DFT results

| Formula | Space group | Functional | me* along b [mₑ] | me* along c [mₑ] | Effective electron mass in the a direction [mₑ] |
|---|---|---|---|---|---|
| C2Cl6 | Pnma, No. 62 | r2SCAN+rVV10 | 1.3 | 2.9 | 6.4 |